First-principles data

Calculations on ZnSe grown in a hydrogen ambient (10^−1 bar, 1000 °C, anion share 1) with Na at a doping level of 10^18.8 cm⁻³ and given a post-growth anneal at 500 °C with HSE (33% exact exchange) defect and phase energies in mass action yield a supersaturation of 0.493 eV.

Calculations on ZnTe with 10^19.45 phosphorus dopant atoms per cubic centimetre, synthesized at 1000 °C with the anion share set to 0.31 with HSE (33% exact exchange) defect and phase energies in mass action yield a supersaturation of -0.0468 eV.